DFT results

aqueous [Co(C2O4)(H2O)4]⁺, octahedral, singlet, ligand bound by 2 carboxyl O; ligand, in any protonation state: oxalate | ωB97M-V/SMD//B3LYP-D4 with no outer waters | Co–ligand Wiberg bond order (carboxyl O donor) 0.47 | smallest Co–O(water) Wiberg bond index (WBI) 0.29 | max. WBI(Co–OH2) 0.34
gaseous Ge(NCO)4, name: tetrakis(isocyanato)germane | ωB97M-V//ωB97X-D3(BJ) (remark: not checked against measurements) | vertical IP 11.53 eV | ionization energy (adiabatic) 10.91 eV | adiabatic electron affinity EA_ad 1.66 eV | E(neutral) − E(anion) at the anion's equilibrium geometry 3.88 eV
a-SiO2 with 4.1 surface OH sites per nm², band of the symmetric N-C stretch of CH3 bonded to N (mixed with the rock of CH3 bonded to N; one mode per cell) at the reacting site before the step O-H* + O-SiMe2(NMe2)* → (O)2SiMe2* + HNMe2 (earlier: SiMe2(NMe2)2 binds at O-H and loses NMe2 as HNMe2), in-plane cell area of 1.5 nm² | DFT (PBEsol) (remark: such values missed their lab check in r2SCAN+rVV10; one small patch, and a learned potential made the glass) | harmonic vibrational wavenumber ν̃ 950 cm^-1
free-standing (100)-cut membrane of rutile-structured TiO2 (P42/mnm) comprising 6 cationic layers, -2% equibiaxial strain, adsorbate-free | r²SCAN+rVV10 (remark: not checked against measurements; the k-mesh can miss a band edge) | two-surface average ionization energy (IE) 8.05 eV | mean of the top- and bottom-surface EAs 5.41 eV | calculated electronic band gap (counting any surface states) 2.6 eV